Calculated properties

- NSi (No. 58): hybrid DFT (HSE06) calculated band gap 2.63 eV
- Fe2GeSiZr2 (No. 31): DFT (r2SCAN) largest atomic moment 2.48 μB, magnetisation 0.51 T, size of the spin polarisation at Fermi level 22 %, lead of parallel spins over the best other order 32 meV per magnetic atom
- PtGe3O8 (C2/c): DFT (r2SCAN) net moment 0.00 μB/atom
- N18Ta35W (No. 1), (01-1) face: DFT (r2SCAN) surface energy 2.80 J/m2
- Ni7Ir2Al8Si2 (R-3m): DFT (r2SCAN) bulk modulus 183 GPa
- GaHfO3 (No. 162), (10-11) face: DFT (r2SCAN) ionization energy 6.40 eV
- Li17MnTiTa17O36 (Cm): DFT (r2SCAN) shear modulus 111 GPa, Young's modulus 276 GPa
- AgNaSr (No. 63): DFT (r2SCAN) net moment 0.00 μB/atom
- C3N12Y8 (No. 162): hybrid DFT (HSE06) calculated band gap 3.32 eV
- PbSn2Te4 (No. 166): r2SCAN+rVV10 shear modulus 12 GPa, Young's modulus 32 GPa
- HfO4Sr2 (No. 138): DFT (r2SCAN) density 6.51 g/cm³, energy above competing phases 11 meV/atom, cohesive energy 6.49 eV/atom
- Zr24GeO47 (P1), (001) surface: DFT (r2SCAN) surface energy 1.10 J/m2
- GeHfNi (No. 62), (101) face, ISPIN = 1: DFT (r2SCAN) work function 3.90 eV
- Ge2Ir3Li (No. 62), (114) face: DFT (r2SCAN) work function 4.18 eV
- CoZr3 (No. 62): BEEF-vdW energy of formation -0.17 eV/atom
- Mg3Se2Te (No. 164): DFT (r2SCAN) density 4.43 g/cm³, energy above competing phases 62 meV/atom, cohesive energy 3.35 eV/atom
- Ag3Au2Zn2 (No. 166), (10-17) face: DFT (r2SCAN) work function 4.68 eV
- Ni3O10Sr4 (No. 139): DFT (r2SCAN) largest atomic moment 0.61 μB, magnetisation 0.00 T, size of the spin polarisation at Fermi level 100 %, lead of parallel spins over the best other order 18 meV per magnetic atom
- CoCu4Ni2 (No. 139), (001) face: DFT (r2SCAN) adsorption energy of H by r2SCAN -0.26 eV, adsorption energy of S by r2SCAN -1.86 eV, adsorption energy of H less that of S by r2SCAN 1.59 eV
- Se8Zr5 (No. 8), (100) face: r2SCAN+rVV10 surface energy 0.18 J/m2
- Ir2O6Pt (No. 136): DFT (r2SCAN) net moment 0.15 μB/atom
- C5Mo3Zr2 (No. 187): DFT (r2SCAN) density 7.85 g/cm³, energy above competing phases 32 meV/atom, cohesive energy 7.10 eV/atom, states at Fermi level 0.16 per eV per atom
- La2Mo2O7 (No. 58): r2SCAN+U density 6.56 g/cm³, energy above competing phases 67 meV/atom
- Ba2H2Te (No. 139), face: (0 0 1): r2SCAN+rVV10 surface energy of the lowest termination of (001) 0.66 J/m²